Formula; Symmetry; Case; Functional; Remark; Density of states N(E) averaged over approximately EF ± 0.4 eV [states/eV per atom]; Spin polarisation near the Fermi level [%]; net μ_spin per cell [μ_B]; Maximum spin magnetic moment on a single atom [μ_B]
FeIr2Rh; Pmm2, No. 25; neutral Ir vacancy (V_Ir) (next to 2 Fe, 6 Ir and 4 Rh), supercell of 32 atoms; r²SCAN; not the ground state; 0.954; -3.46; 27.19; 3.286